First-principles data

crystal, space group, system, functional, computed bandgap energy [eV], observed
HfSiO4, Cmmm, -, GW (G0W0 from PBEsol), 3.85, HfSiO4 (amorphous): band gap = 6.0 eV
In2S3, -, sheet, r2SCAN+rVV10, 1.43, -